Computed values

crystal & symmetry & case & functional & remark & result \\
\hline
monoclinic HfO2 & - & O vacancy paired with substitutional Lu on the Hf site, O site, CN = 3 (Hf), d_avg = 2.08 Å, M = 1 μB (q = 0), 0 μB (q = -1) & r²SCAN + one-dimensional multiphonon theory with HSE06 coupling & such values missed their lab check badly, and real capture can be far faster & direct non-radiative multiphonon capture cross-section for electrons at room temperature, defect initially in charge state 0 5e-16 cm² \\
SiO2(101) (α-cristobalite, 4.9 single silanols/nm²) & - & band of the Si-O stretch of OH bonded to Si (mixed with the bend of OH bonded to Si; the lower in wavenumber of 2 such; one mode per cell) at the reacting site before the step O-HfCl2(OH)* + H2O → O-HfCl(OH)2* + HCl (earlier: HfCl4 binds at O-H and loses Cl as HCl, then H2O replaces the grafted group's Cl with OH, releasing HCl), cell area 1.6 nm² & rev-vdW-DF2 & not checked against measurements & surface-normal component of the infrared intensity per cell 45 km/mol \\
Ni at a Σ = 5 (001) twist boundary in bcc Mo & - & area per solute atom of 0.99 nm² & DFT-r2SCAN & not checked against measurements & surface segregation energy from a substitutional site in bulk Mo, solute at its most stable site on either fracture surface (negative if bound) -1.61 eV \\
wurtzite GaN & P63mc & Zn on Ga's site next to interstitial F, charge -1, Cs symmetry, local vibrational mode: the highest of 6, mostly of atoms other than the defect's F & DFT-r2SCAN & may lie within the host's longitudinal optical band & harmonic frequency ω 773 cm^-1 \\
surface reaction CH3CH2I_ads → CH2CH2I_ads + H_ads on Ru(0001) with 11.8 × 10¹⁴ cm⁻² of preadsorbed F & - & surface cell area 1.02 nm² & RPBE//rev-vdW-DF2 & the barrier may be far too high, as the path may not begin at the reactant's lowest pose; the clean surface's value is doubtful & ΔE_TS relative to the clean surface (gas-phase reference for both) 2.72 eV \\